Calculated properties

ωB97M-V//ωB97X-D3(BJ) gives the gas-phase dissociation TiCl3(OtBu)⁺ → TiCl3 + OtBu⁺ (rearranged) (remark: not checked against measurements; the ion is at best metastable) a dissociation energy at 0 K of -0.17 eV.
ωB97M-V//ωB97X-D3(BJ) predicts that gaseous IrOCl2 (name: dichlorooxoiridium) has an Ir 5d AO contribution to the excess-electron MO (optimized anion) of 51 %, an O 2p AO contribution to the excess-electron MO (optimized anion) of 26 %, a Cl 3p AO contribution to the excess-electron MO (optimized anion) of 21 % and a r_rms of the extra electron's orbital in the relaxed anion of 1.7 Å.
HSE06-D3(BJ)//r2SCAN+rVV10 with a ωB97M-V cluster correction gives the etch step (*Si)2(*SiH)CF + HF(g) → (*Si)2CHF + *SiHF (HF breaking the C-Si dimer bond; C in place of the reacting Si atom) on Si(100)-(2×1), with one H on each dimer atom (1.18 nm² cell) (remark: not checked against measurements) a ΔE_ads prior to reaction (< 0 when bound) of -0.27 eV and an E_rxn (product minus isolated reactants) of -2.19 eV.
r2SCAN-D4/SMD//B3LYP-D4 predicts that Si-N hydrolysis in Si(OH)3-N(SiH3)2 (SiN cluster model, aqueous, F⁻-assisted) (3 further explicit waters, etchant at 1 mol/L, an alternative to the lowest path found, associative path) (remark: this method missed its lab check; ωB97M-V's Si-N barriers are far below those from measured etch rates) has a maximum Gibbs energy rise from the reactants or any minimum to a later transition state at 25 °C of 89.9 kJ/mol.